{"formula": "HfTi2VO8", "sg": "#47", "case": "applied [010]–[001] shear of +1.8%", "xc": "DFT-r2SCAN", "largest atomic spin magnetic moment [Bohr magnetons]": 0.870}